Computed values

4H-SiC (#186), bismuth substitutional on silicon, 4H polytype, Si(h) site, q = +1, no phonon-carrier scattering, defect concentration 1×10²⁰ cm⁻³, directionally averaged; HSE06 (partly with r2SCAN force constants) + T-matrix and Boltzmann transport (remark: the same calculation in r2SCAN missed its lab check on dopants that give free carriers; the defect's scattering is probably a little low; from a small supercell, whose images affect the defect strongly); reduction of the lattice thermal conductivity at 300 K: 71 %; added thermal resistivity at 300 K: 5.1 m K/kW
C (Fd-3m), In on C's site, charge -1, no free-carrier scattering, 1e20 defects/cm³; HSE06 (partly with r2SCAN force constants) + T-matrix and Boltzmann transport (remark: the same calculation in r2SCAN missed its lab check on dopants that give free carriers; from a small supercell, whose images affect the defect strongly); reduction of the lattice thermal conductivity at 300 K: 81 %; added thermal resistivity at 300 K: 1.6 m K/kW